Computed values

MACE-MPA-0 (machine-learned potential) run on WV9(010) [P2_1/m], 4.2 Å thick film finished: surface energy = 2.39 J m-2
PET-OMAD-S (machine-learned potential) run on Ta2Sn [I4/mmm], (001) surface, 9.0 Å film finished: surface energy = 3.29 J m-2
DFT (r2SCAN) run on Pd2SrGe2 [I4/mmm] finished: formation energy = -0.74 eV atom⁻¹
hybrid DFT (HSE06) run on Zn2MgN2(10-11) [P-3m1], 12.8 Å thick film finished: VBM depth below vacuum = 4.25 eV